Rb2ZnGe (Cmcm), (010) slab, film 19.6 angstroms in thickness | r2SCAN+SOC (remark: doubtful: it includes the strain energy of another functional's geometry) | surface energy σ: 0.47 J/m2
Ca2Ta2O7 (C2/m), (110) slab, film 16.3 angstroms in thickness | DFT (PBEsol) | surface energy σ: 0.81 J/m2
CaIrNiP2 (I-4m2), (100) slab, film 5.9 angstroms in thickness | TM (remark: doubtful: it includes the strain energy of another functional's geometry) | surface energy σ: 1.34 J/m2
UAu2Al2 (Cmme), (110) surface, 4.3 Å film | MACE-MPA-0 (machine-learned potential) (remark: not the ground state) | surface energy σ: 1.08 J/m2
NiCuAl2 (Fm-3m), (110) surface, 6.2 Å film | HSE06 hybrid DFT (remark: doubtful: it includes the strain energy of another functional's geometry) | surface energy σ: 1.41 J/m2
Sc3AsS2 (P-3m1), (10-10) slab, film 9.6 angstroms in thickness | PET-MAD-S 1.6 (machine-learned potential) | surface energy σ: 1.39 J/m2
Cd3Hg2SeTe4 (R3m), (11-20) slab, film 4.5 angstroms in thickness | DFT (PBEsol) | surface energy σ: 0.19 J/m2
SrCoZnP (P4/nmm), (101) slab, film 10.6 angstroms in thickness | r2SCAN meta-GGA | surface energy σ: 0.73 J/m2
ScHf2N3 (P-3m1), (10-10) surface, 5.5 Å film | HSE06 hybrid DFT (remark: doubtful: it includes the strain energy of another functional's geometry) | surface energy σ: 3.02 J/m2
PtCu2 (I41/amd), (001) slab, film 11.1 angstroms in thickness | HSE12s (remark: doubtful: it includes the strain energy of another functional's geometry) | surface energy σ: 1.67 J/m2
ZrMnPt2 (I4/mmm), (100) slab, film 6.0 angstroms in thickness | r2SCAN meta-GGA | surface energy σ: 1.79 J/m2
Ba2CaAu (R3m), (11-20) slab, film 6.7 angstroms in thickness | SOGGA (remark: doubtful: it includes the strain energy of another functional's geometry) | surface energy σ: 0.48 J/m2
MgPb2Sn2Se5 (Imm2), (010) slab, film 12.0 angstroms in thickness | DFT (PBEsol) | surface energy σ: 0.20 J/m2
KScRu2O6 (Imm2), (100) slab, film 8.4 angstroms in thickness | r2SCAN meta-GGA | surface energy σ: 1.23 J/m2
NbAs2 (C2/m), (100) slab, film 8.1 angstroms in thickness | PET-OMat-S (machine-learned potential) | surface energy σ: 1.14 J/m2
NbAsO5 (P4/n), (100) surface, 16.5 Å film | r2SCAN+D3(BJ)-ATM+SOC (remark: doubtful: it includes the strain energy of another functional's geometry) | surface energy σ: 1.30 J/m2